Computed values

According to DFT-r2SCAN, Hf2N [P42/mnm] has a CIE 1976 lightness of 70, an a* of 3, a CIELAB b* (+ yellow, − blue) of 2 and a C* (CIELAB color) of 4.